Computed values

Formula & Space group & Method & Highest polar LO phonon frequency [cm⁻¹] \\
\hline
Ba$_2$SrCaTe$_4$ & #10 & r2SCAN and r2SCAN+rVV10 & 185 \\
Cs$_2$Hg$_3$I$_8$·H$_2$O & #8 & r2SCAN and r2SCAN+rVV10 & 3722 \\
Y$_2$O$_2$(O$_2$) & #12 & r²SCAN & 595 \\
MgCd$_2$Se$_2$S & #36 & r2SCAN and r2SCAN+rVV10 & 373 \\
Mg2MnO4 & P4122 & r2SCAN+U and HSE06 & 764 \\
CaCO3 & P321 & r²SCAN & 1560 \\
Bi2TiO5 & Cmc21 & r²SCAN & 872 \\
CsPd$_2$F$_5$ & #74 & r2SCAN and HSE06 & 570 \\
KAuF$_4$ & #140 & r²SCAN & 631 \\
CuInHfSe$_2$S & #63 & r²SCAN & 288 \\
Sr4Se3S & P4/mmm & r2SCAN and r2SCAN+rVV10 & 259 \\
VP$_2$O$_7$ & #15 & r2SCAN+U and HSE06 & 1366 \\
MgFe$_3$Cr$_8$O$_{16}$ & #115 & r2SCAN+U and HSE06 & 718 \\
CaIrO3-type Al2O3 & Cmcm & r²SCAN & 918 \\
Pb(AsF6)F & P-1 & r2SCAN and r2SCAN+rVV10 & 747 \\
Zn$_2$CoTa$_2$O$_8$ & #15 & r2SCAN+U and HSE06 & 847 \\